Calculated properties

Calculations on a surface O atom (bonded to H and Si, and to Al of the adsorbate; 0.1 Å below the adsorbate-free surface's top heavy atom) beside the adsorbed product of the step O-AlMe2* + H2O → O-AlMe(OH)* + CH4 (earlier: AlMe3 monomer binds at O-H and loses Me as CH4) on (101) surface of α-cristobalite SiO$_2$ with a single-silanol density of 4.9 nm⁻² (coverage = 0.61/nm2) with r²SCAN on r²SCAN+rVV10 geometries (remark: the product may have lower forms) yield a net Bader charge of the oxygen atom in the ground state of -1.52 e and a net Bader charge of the core-ionized oxygen atom, core-hole charge included of -1.06 e.